First-principles data

With RPBE on r2SCAN+rVV10 geometries, we obtain for single V atom on freestanding 1T-SnS2 monolayer with two S vacancies at nearest sites on opposite faces (remark: the same calculation in r2SCAN+rVV10 missed its lab check; may not be converged) an energy relative to the free atom (at the transition state for passing through) of -3.50 eV and an energy relative to an adatom on the pristine sheet (at the transition state for passing through) of 0.83 eV.
With transition-state theory on r2SCAN+rVV10 with PBEsol's prefactor, we obtain for one adsorbed Ir atom at an A-type step (square microfacet) of Ir(111) with an alternating Ir–Mn step edge (remark: this method missed its lab check on barriers; the adatom is metastable, as it's lower once it enters or rearranges the surface; the added element's arrangement is assumed) a rate per path of descending the step by a hop (25 °C) of 1.3e-05 s⁻¹, a rate per path of descending the step by a hop (100 °C) of 0.037 s⁻¹, a rate per path of descending the step by a hop (250 °C) of 340 s⁻¹ and a rate per path of descending the step by a hop (400 °C) of 52000 s⁻¹.
With r2SCAN+rVV10, we obtain for the etch step (*O)2SiF2 + HF(g) → (*O)SiF3 + *OH (HF breaking the Si-O back bond, with a neighbouring group of the surface as the proton's relay) on OH-covered amorphous SiO2 (4.1 nm⁻²) (at a site where one Si atom starts bonded to F at 1.58, F at 1.58, O at 1.59, O at 1.61 Å, 1.45 nm² cell) (remark: this method missed its lab check on barriers; one patch of a glass that a learned potential made; one site of one small amorphous model; the surface is metastable, as it has a lower form) an activation barrier (from the adsorbed state) of 2.46 eV and a transition-state energy (relative to the separated reactants) of 1.82 eV.
With r2SCAN+rVV10, we obtain for an N atom (in H8NSi3; bonded to 3 Si, and to Zn of the surface) of reacted trisilylamine (split into H8NSi3 (on O and Zn) and H (on Ga)) on bare a-InGaZnO4 (coverage 0.86 per nm²) (remark: one small patch, and a learned potential made the glass; other products may be lower) a shortest bond length N-Si of 1.77 Å, a longest bond length N-Si of 1.82 Å, a bond length N-Zn (to the surface) of 2.17 Å and a height above the adsorbate-free surface's top heavy atom of 0.5 Å.
With r2SCAN on r2SCAN+rVV10 geometries, we obtain for a surface O atom (bonded to H and Si, and to Al of the adsorbate; donating an H bond to O; 0.1 Å above the adsorbate-free surface's top heavy atom) beside intact adsorbed AlMe2Cl on 4H-SiC(0001), with one OH on each top Si atom (coverage 1.02 per nm²) (remark: an idealized termination) a Bader charge of O (ground state) of -1.57 e and a Bader charge of O (with the core hole, counting its charge) of -0.96 e.
With rev-vdW-DF2, we obtain for EtSH adsorbed on W(110), with half a layer of O in threefold hollows (2×1) (coverage 0.88 per nm², reacted: split into C2H5S (on W) and H (on W), 1 S-H bond opened) (remark: not checked against measurements; other products may be lower) a reactive adsorption energy from the gas (negative if exothermic) of -2.34 eV.
Calculations on the gas-phase dissociative electron attachment e⁻ + ZrCl2(OMe) → ZrCl2⁻ + OCH3 with ωB97M-V//ωB97X-D3(BJ) (remark: not checked against measurements) yield a thermochemical threshold energy at 0 K of 3.68 eV.
Calculations on gaseous Zr(OiPr) (name: isopropoxozirconium) with ωB97M-V//ωB97X-D3(BJ) yield a change in the cation's energy on relaxing from the neutral's geometry of -0.06 eV and a change in the anion's energy on relaxing from the neutral's geometry of -0.11 eV.
Calculations on the reaction C2H5O* + H2O → EtOH + OH* at a full inhibitor layer of ethanol (bound by EtOH → C2H5O* + ½ H2; 5.7 per nm²) on clean ruthenium (0001) surface (1.57 nm² cell) with r2SCAN+rVV10 (remark: this method missed its lab check on layers' densities and losses; a barrierless path may exist) yield a transition-state energy (relative to the separated reactants) of -0.49 eV.
With r2SCAN with semicore states, we obtain for an In atom (bonded to 5 O at 2.03 to 2.25 Å) in amorphous mixed oxide of indium, gallium and zinc in the atomic proportions 5:1:3 (defect-free, quenched sample 4) (remark: such values missed their lab check, which had only other elements; a learned potential made the glass) a quadrupole coupling C_Q of ¹¹⁵In of -325 MHz.
Calculations on a Zn atom (bonded to 5 O at 1.96 to 2.48 Å) in amorphous mixed oxide of indium, gallium and zinc in the atomic proportions 2:1:1 (defect-free, quenched sample 1) with HSE06 on r2SCAN geometries (remark: such values missed their lab check; a learned potential made the glass) yield a quadrupole coupling C_Q of ⁶⁷Zn of -11.1 MHz.
With ωB97M-V//ωB97X-D3(BJ), we obtain for gaseous La(OMe)3 (name: trimethoxolanthanum) a La 6s share of the extra electron's orbital in the relaxed anion of 46 %, a La 5d share of the extra electron's orbital in the relaxed anion of 17 %, a share of the extra electron's orbital in the relaxed anion that lies outside the free atoms' occupied shells of 35 % and a root-mean-square radius of the extra electron's orbital in the relaxed anion of 3.3 Å.
With HSE06 (partly with r2SCAN force constants) + T-matrix and Boltzmann transport, we obtain for a Sc-on-Hf substitution in monoclinic HfO2 (charge -1, no free-carrier scattering, 1e20 defects/cm³) (remark: the same calculation in r2SCAN missed its lab check on dopants that give free carriers; the host's anharmonic force constants fit less well than usual) a mean phonon-defect scattering rate from the mass change alone (1.5 THz) of 0.57 ns⁻¹, a mean phonon-defect scattering rate from the mass change alone (2 THz) of 1.8 ns⁻¹, a mean phonon-defect scattering rate from the mass change alone (3 THz) of 11 ns⁻¹, a mean phonon-defect scattering rate from the mass change alone (4 THz) of 35 ns⁻¹, a mean phonon-defect scattering rate from the mass change alone (6 THz) of 49 ns⁻¹ and a mean phonon-defect scattering rate from the mass change alone (8 THz) of 25 ns⁻¹.
Calculations on the SiHCl2/HfSi(210) adsorption system (Si-terminated surface, crystal axes chosen so that b < c < a) with r2SCAN+rVV10//rev-vdW-DF2 (remark: the same calculation in rev-vdW-DF2 missed its lab check) yield a formation energy (against HCl(g), SiH4(g) and H2(g)) of -3.30 eV.
Calculations on SiCl3N(CH3)2 adspecies on the Si termination of Mo3Si(110) with optB88-vdW//rev-vdW-DF2 (remark: the same calculation in rev-vdW-DF2 missed its lab check on binding energies; an adsorbed state has a lower form, perhaps behind a barrier) yield a harmonic free energy of adsorption at 10 Pa (200 °C) of 0.46 eV, a harmonic free energy of adsorption at 10 Pa (300 °C) of 0.73 eV and a harmonic free energy of adsorption at 10 Pa (400 °C) of 1.00 eV.
Calculations on an O atom (in ClMoO2; bonded to Mo; accepting an H bond from O) of the adsorbed product of the step O-H* + MoO2Cl2 → O-MoO2Cl* + HCl on hydroxylated anatase TiO2(001), with 4.7 terminal OH per nm² (coverage 0.78 per nm²) with HSE06 ΔSCF on r2SCAN+rVV10 geometries (remark: its lab check passed, but had no case like this; the real surface's full reconstruction is left out; the product may have lower forms) yield a core-level O 1s binding energy (from the vacuum level of the adsorbate-free surface, calibrated to one measured line) of 537.13 eV and a core-level O 1s binding-energy shift (relative to the substrate's own line) of 1.38 eV.
Calculations on an N dangling bond (backed by two Si) with O in place of the N near the interface of nitrided SiO2 on Si(001) (2.0 Å into the amorphous SiO2 from interface 2) with hybrid DFT (HSE06) (remark: one site in one model; not checked against measurements) yield a passivation reaction energy (negative if exothermic) exchanging atoms with O2 molecules and N2 molecules (Fermi level at mid-gap of Si) of -4.47 eV.
Calculations on KB6 (space group Pm-3m) (r2SCAN structure) with LAK + Boltzmann transport with a constant mean free path (remark: the same calculation in r2SCAN missed its lab check) yield an ordinary weak-field Hall coefficient at 295 K (negative if electron-like) of 3.42 ×10⁻¹⁰ m³/C.
Calculations on the gas-phase dissociative electron attachment e⁻ + SnMe2(iPr) → SnMe2 + iPr⁻ with B2GP-PLYP-D3(BJ)//ωB97X-D3(BJ) (remark: not checked against measurements) yield a thermochemical threshold energy at 0 K of 1.65 eV.
With r2SCAN on r2SCAN+rVV10 geometries, we obtain for a surface Ti atom (bonded to 5 N, and to O of the adsorbate; 0.5 Å above the adsorbate-free surface's top heavy atom; one of 3 alike) beside reacted O3 (split into 3 × O (on Ti)) on clean TiN(100) surface (coverage 0.86 per nm²) (remark: other products may be lower) a Bader charge of Ti (ground state) of 1.98 e and a Bader charge of Ti (with the core hole, counting its charge) of 1.69 e.
With ωB97M-V//r2SCAN+rVV10, we obtain for the ligand transfer Cl* + Al(CH3)3 → CH3* + AlCl(CH3)2, which hands CH3 to a top Zn atom (originally bonded to 4 Cl) on (100) facet of δ-ZnCl2 (1.82 nm² cell) (remark: r2SCAN+rVV10 missed its lab check on barriers) an activation barrier (from the adsorbed state) of 0.39 eV, a transition-state energy (relative to the separated reactants) of -0.14 eV, a reverse barrier (from an intermediate) of 0.04 eV and an overall barrier (largest rise from any state to a later one, desorption included) of 0.97 eV.
Calculations on sulfur adatom on hydrogen-terminated silicon (100)-(2×1) with one hydrogen atom on each dimer atom (coverage 0.85 per nm²) with r2SCAN+rVV10 (remark: not checked against measurements; a bond of the surface opens) yield an adsorption energy (negative if bound) of -4.49 eV.
Calculations on the gas-phase reaction GaCl2(NMe2) → GaHCl2 + MeN=CH2 with transition-state theory on ωB97M(2)//PBE0-D3(BJ) (remark: not checked against measurements) yield a log10 of the high-pressure rate constant in s⁻¹ (200 °C) of -7.6, a log10 of the high-pressure rate constant in s⁻¹ (300 °C) of -3.9 and a log10 of the high-pressure rate constant in s⁻¹ (400 °C) of -1.3.
With harmonic transition-state theory on RPBE//rev-vdW-DF2, we obtain for SiBr3N(CH3)2* dissociation to N(CH3)2* + SiBr3* on Si-terminated WSi2(112) (tetragonal phase) (remark: the saddle is mainly another motion than the bond's breaking; further bonds break past the saddle; the reactant is unbound in this method, so this means little) a log10 of the forward rate constant in s⁻¹ (200 °C) of 4.6, a log10 of the forward rate constant in s⁻¹ (300 °C) of 6.1 and a log10 of the forward rate constant in s⁻¹ (400 °C) of 7.2.